1. rock-salt uranium antimonide, (001)-oriented surface, slab thickness = 9.1 Å: PBEsol+SOC specific surface energy 0.89 J/m2
2. PdPt3P2Te6 in C2/m: DFT-HSE06 (remark: doubtful: it includes the strain energy of another functional's geometry) E_form -0.35 eV per atom
3. CsZnAs in P-6m2: DFT-PBEsol bulk modulus B0 33 GPa
4. PtSn2 in P21/c, (010) surface, 6.6 Å film: DFT-HSE06 (remark: doubtful: it includes the strain energy of another functional's geometry) specific surface energy 0.83 J/m2
5. Mg5Sc6Al in Cmmm: TM mean density of states in a window of roughly ±0.4 eV centred on EF 0.941 states/eV per atom
6. Mg4In4Sn in I4/mmm, (001) surface, 8.8 Å film: PBEsol+D3(BJ) mean density of states in a window of roughly ±0.2 eV centred on EF 0.479 states/eV per atom
7. IrSbTe in P2_13, (001)-oriented surface, slab thickness = 9.6 Å: PET-MAD-S 1.6 (machine-learned potential) specific surface energy 1.08 J/m2
8. YAu4Zn3 in R-3m, (10-10)-oriented surface, slab thickness = 3.8 Å: DFT-PBEsol avg. NN distance rNN 2.635 Å, slab thickness between the outermost nuclei 3.831 Å, separation of the closest pair of atoms 2.548 Å
9. Sr2MgBi2 in Cmc2_1, (110)-oriented surface, slab thickness = 4.7 Å: DFT-HSE06 computed energy band gap 1.41 eV
10. Hf2Sn3S10 in P-3m1: r2SCAN+D3(BJ) computed largest gap near EF 1.436 eV, computed ε(lowest unoccupied) − ε(highest occupied) 1.436 eV
11. RhAl4Ge in I4_1/amd, (110)-oriented surface, slab thickness = 4.2 Å: DFT-PBEsol (remark: doubtful) mean density of states in a window of roughly ±0.2 eV centred on EF 0.379 states/eV per atom
12. LaNb2O6 in C2/m, (110) surface, 11.0 Å film: DFT-r2SCAN avg. NN distance rNN 1.950 Å, slab thickness between the outermost nuclei 10.06 Å, separation of the closest pair of atoms 1.797 Å
13. Ru2RhNi2Al5 in P4mm, (110)-oriented surface, slab thickness = 8.4 Å: DFT-r2SCAN mean density of states in a window of roughly ±0.2 eV centred on EF 0.529 states/eV per atom
14. Zr3AlCN in P-3m1, tantalum on the zirconium site (next to 3 C), 1 in every 18 substituted: DFT-PBEsol mean density of states in a window of roughly ±0.4 eV centred on EF 0.379 states/eV per atom
15. gupeiite (triiron silicide), tin on the iron site (next to 8 Fe), 1 in every 24 substituted: DFT-PBEsol ΔE_sub 2.02 eV
16. BaRhPtIn2 in P4/nmm, (100)-oriented surface, slab thickness = 7.0 Å: DFT-r2SCAN specific surface energy 0.89 J/m2
17. MgLa3Al in Cmcm: HSE12 computed energy band gap 0.00 eV
18. CaOBr in C2/m: mBEEF (remark: doubtful) mh* (harmonic average over directions) 2.413 m_0
19. Ti8Co6PdPt in P2/m: DFT-HSE06 net magnetic moment μ 0.39 μ_B/atom
20. manganese carbonate in P2/c: r2SCAN+rVV10 (remark: not the ground state) highest spin magnetic moment among all atomic sites 4.405 Bohr magnetons; vs measured: MnCO3 (calcite, R-3c): ordered moment = 5 μB (for Mn)
21. gadolinium niobate in P2/c: DFT-HSE06 highest spin magnetic moment among all atomic sites 6.939 Bohr magnetons
22. stannite Cu2ZnGeTe4, hafnium on the zinc site, 1 in every 4 substituted: DFT-r2SCAN unit-cell parameter a 6.084 Å, c 12.06 Å, average distance from the dopant site to its 4 nearest neighbors 2.737 Å, relative variation of the volume per atom 2.479 %
23. Cu2MnZrS4 in Fmm2: PBEsol+DMFT largest screened d-shell local moment in the paramagnetic phase 4.649 Bohr magnetons, maximum equal-time d-shell moment 4.689 Bohr magnetons
24. Ti5NbAl6 in Immm, (001)-oriented surface, slab thickness = 11.9 Å: DFT-PBEsol vacuum work function 4.06 eV
25. A15 niobium-tin: DFT-PBEsol mean density of states in a window of roughly ±0.4 eV centred on EF 1.171 states/eV per atom
26. Y3Cu4Si2 in C2/m: MS1 (remark: doubtful: it includes the strain energy of another functional's geometry) E_form -0.50 eV per atom
27. HfTa3C4 in I4/mmm: DFT-PBEsol mean density of states in a window of roughly ±0.4 eV centred on EF 0.287 states/eV per atom
28. Hf2GeAs3 in P-4m2, neutral arsenic vacancy defect (8-fold site), vs. pure elements, 24 atoms/cell: DFT-r2SCAN E_form 1.46 eV
29. HfNi3Ge2 in P6_3/mmc, neutral hafnium vacancy defect, 36-atom simulation cell: DFT-PBEsol mean density of states in a window of roughly ±0.4 eV centred on EF 0.595 states/eV per atom
30. SrCa2In2As4 in C2/m: MS1 (remark: doubtful) mh* (harmonic average over directions) 0.277 m_0
31. Mg2Hf2Pt4Sb3As in C2: DFT-PBEsol V/N 20.4 Å³/atom
32. W4MoGe5Si5 in Cm, neutral germanium vacancy defect (next to 2 Ge, 3 Si and 5 W), 30-atom simulation cell: DFT-PBEsol mean density of states in a window of roughly ±0.4 eV centred on EF 0.339 states/eV per atom